When an inhibitor layer of hexanethiol (bound by HexSH → C6H13S* + H*, opening a bond of the surface) on amorphous Si3N4, surface groups: 4.3 NH2/nm² + 4.3 NH/nm² (1.16 nm² supercell, coverage of 0.9 molecules/nm²) is calculated with r²SCAN+rVV10 (remark: one patch of a glass that a learned potential made; sensitive to the site; the slab has a lower form; this layer may not form), the mean d_S-Si at the adsorbate-surface interface is 2.16 Å, the mean Bader (QTAIM) charge of a molecule's largest adsorbed fragment is -0.74 e and the change in surface dipole moment per simulation cell from the uninhibited surface (positive when its positive end faces outward) is 0.02 e Å.